Simulation summary

PdCu₈ [I4/mmm] by N12 → N(E) within ~0.4 eV of E_F 0.276 states/eV per atom
La2Sn5 [P2/m], Ba substituting for La (12-fold site), 1 in 8 by vdW-DF2 → N(E) within ~0.4 eV of E_F 0.524 states/eV per atom
NbNi₂ [Fd-3m], Mn atom occupying a Ni lattice site, 1 in 16 by v2-sregTM → N(E) within ~0.4 eV of E_F 1.270 states/eV per atom, spin polarisation near the Fermi level 4.11 %, total magnetic moment per cell 9.849 μ_B, maximum local spin moment 2.425 μ_B
TiMo₅Pt₂ [P-4m2], neutral Ti monovacancy, 32-atom cell by r²SCAN+D3(BJ)+SOC → N(E) within ~0.4 eV of E_F 0.931 states/eV per atom
TiPd₉Al₂ [P4/mmm], Pt atom occupying a Pd lattice site (site 3 of 4), 1 in 36 by HSE06 → N(E) within ~0.4 eV of E_F 0.449 states/eV per atom
La₁₈Ir₃CoNi₂ [P-1] by PBEsol → N(E) within ~0.4 eV of E_F 1.258 states/eV per atom, energy relative to the composition-weighted average of La₆IrCo and La₆IrNi in their R-3 forms -0.064 meV/atom
Hf2RuRh [Fm-3m] by optB88-vdW → N(E) within ~0.4 eV of E_F 0.743 states/eV per atom
Hf₂RhNiCu₂Al₂ [P-4m2], neutral Ni monovacancy, 32-atom cell by r2SCAN → N(E) within ~0.4 eV of E_F 0.507 states/eV per atom
Ti2Rh [I4/mmm], K substituting for Ti, 1 in 18 by PBEsol → N(E) within ~0.4 eV of E_F 0.794 states/eV per atom
Sr9In3O2 [P-3m1], neutral In interstitial, 28-atom cell by rev-vdW-DF2 → N(E) within ~0.4 eV of E_F 0.863 states/eV per atom
Y₂NiCuC [P4/mmm], neutral Cu monovacancy, 30-atom cell by MS-PBEl → N(E) within ~0.4 eV of E_F 0.603 states/eV per atom
Ta₂W₃Mo₂ [C2/m] by AM05 → N(E) within ~0.4 eV of E_F 0.541 states/eV per atom
Zr₂VPt [P4/mmm] by PBEsol → N(E) within ~0.4 eV of E_F 1.046 states/eV per atom
Ba4AgZn [P4/mmm] by r2SCAN → N(E) within ~0.4 eV of E_F 0.988 states/eV per atom
La2Au3Zn4Ga [P-4m2], In substituting for Zn (site 1 of 3), 1 in 16 by vdW-DF2 → N(E) within ~0.4 eV of E_F 0.638 states/eV per atom
Rh3S8 [R-3], Br substituting for S (4-fold site), 1 in 24 by optB88-vdW → N(E) within ~0.4 eV of E_F 0.278 states/eV per atom